DFT results

* Al11As7Te6 (F-43m): HSE06 net moment 0.00 μB/atom
* indium tantalum oxide (InTaO) (P4/nmm): r²SCAN (remark: the magnetic order is undecided) net moment 0.00 μB/atom
* Cr3Be3C (Fd-3m): r²SCAN net moment 0.00 μB/atom
* silver copper aluminum selenide (AgCuAl2Se4) (I-42m): HSE06 net moment 0.00 μB/atom
* KBaLaTi2ReO9 (Cm): r2SCAN+U (remark: the magnetic order is undecided) net moment 0.00 μB/atom
* platinum titanium fluoride (PtTiF4) (P4/nmm): r2SCAN+U (remark: the magnetic order is undecided) net moment 0.12 μB/atom
* nickel tin oxide (NiSnO3) (R3c): r2SCAN+U net moment 0.00 μB/atom
* tantalum molybdenum aluminum boride (TaMo2AlB4) (Pmmm): r²SCAN net moment 0.00 μB/atom
* Cu2HgBeO5 (P21/m): r2SCAN+rVV10 net moment 0.00 μB/atom
* barium yttrium phosphide (Ba3Y2P4) (P2_1/m): r²SCAN net moment 0.00 μB/atom
* Fe20Be20AlSi19 (P4): r²SCAN net moment 0.00 μB/atom
* lanthanum scandium germanide (LaSc2Ge3) (P6_3/mmc): r²SCAN (remark: the magnetic order is undecided) net moment 0.09 μB/atom
* titanium vanadium nitride (Ti3VN4) (P6_3/mmc): r²SCAN net moment 0.00 μB/atom
* intermetallic FeIr (P6_3/mmc): r²SCAN net moment 0.00 μB/atom
* intermetallic Ti3Nb2Mn5 (Cmcm): r²SCAN net moment 0.34 μB/atom
* TiMn3RuP4 (P-1): r2SCAN+rVV10 net moment 0.00 μB/atom
* titanium manganese iron silicide (Ti4Mn5FeSi2) (P2/m): r²SCAN (remark: the magnetic order is undecided) net moment 0.76 μB/atom
* zinc nickel zirconium oxide (ZnNi2ZrO5) (P2_1/c): r2SCAN+U net moment 0.00 μB/atom
* intermetallic Cr4Al (R-3m): r²SCAN net moment 0.00 μB/atom
* GdBi3O6 (P-42m): r2SCAN+rVV10 (remark: the magnetic order is undecided) net moment 0.00 μB/atom
* intermetallic RbAuIn2 (Cmcm): r2SCAN+rVV10 net moment 0.00 μB/atom
* lanthanum indium nitride (La2In3N5) (Pmn2_1): r²SCAN net moment 0.00 μB/atom
* rubidium potassium phosphide (Rb2KP) (F-43m): LAK net moment 0.00 μB/atom
* cobalt aluminum silicide (Co2Al3Si) (P4/nmm): r²SCAN net moment 0.00 μB/atom